Calculated properties

Formula & System & Theory & Remark & Shortest bond from adsorbate Mo to surface Cu [Å] \\
\hline
MoO2Cl2 adsorbed on bare Cu(100) & coverage 0.99 per nm², intact & rev-vdW-DF2 & at best metastable, as a reacted form is lower in r2SCAN+rVV10 & 2.57 \\